Calculated properties

| compound | symmetry | case | method | remark | interaction energy of the pair (negative for attraction) [eV] |
|---|---|---|---|---|---|
| monoclinic AlPb5S2Se2Te2 | Cm | near pair | DFT (PBE) | doubtful: it includes the strain energy of another functional's geometry | -0.058 |
| monoclinic In2Sc2Cd2O7N | Pm | intermediate pair configuration | MACE-MPA-0+D3(BJ) (machine-learned potential) | - | 0.645 |
| rhombohedral ordered Sn1.5Si7.5Ge8Sb | R3m | well-separated dopants | DFT-LDA | doubtful: it includes the strain energy of another functional's geometry | -0.209 |
| monoclinic Sn2Pt2S2SbSe5 | Cm | near pair | optB86b-vdW | doubtful: it includes the strain energy of another functional's geometry | -0.054 |
| monoclinic In8RuP6As3 | Cm | well-separated dopants | SevenNet-0 (machine-learned potential) | - | -0.191 |
| rhombohedral ordered Mg0.2Cd0.4Zn0.4Te0.1S0.9 | R3m | well-separated dopants | PET-OMAD-S (machine-learned potential) | doubtful: the cells may differ in a second way, such as a distortion that only some of them made, so their differences needn't come from the stated change | -0.468 |
| triclinic AlGe10Si | P1 | well-separated dopants | r2SCAN+rVV10 | doubtful: it includes the strain energy of another functional's geometry | 0.129 |
| GaGe8Si3 | P1 | close pair | optB86b-vdW | doubtful: it includes the strain energy of another functional's geometry | -0.024 |